1. 4H-SiC, B–O complex (B_{Si}–O_{i}), 4H host, defect with charge -1 and Cs point-group symmetry: DFT-r2SCAN boron–oxygen bond distance in the defect center 1.428 Å, oxygen–carbon bond distance in the defect center 1.416 Å, net spin magnetic moment 0 μB